DFT results

## SrGe$_2$S$_3$ (space group P$\bar{3}$m1, trigonal)
r2SCAN results
computed smallest direct gap: 1.121 eV

## wolframite InTaO$_4$ (space group P2/c, monoclinic), biaxially strained by +1% in the (001) plane, cell otherwise fixed
HSE12s results
computed band gap: 5.61 eV

## MgCdZn$_2$Te$_4$ (space group P$\bar{4}$2m, tetragonal)
r2SCAN results
density: 5.133 g/cm³
mean distance to the nearest neighbour: 2.703 Å
lattice constant a: 6.281 Å
lattice constant c: 6.378 Å
mean distance from the Te site to its 4 nearest neighbours: 2.736 Å

## ScPd$_5$Si (space group P4/mmm, tetragonal)
PBEsol results
volume: 15.2 Å³/atom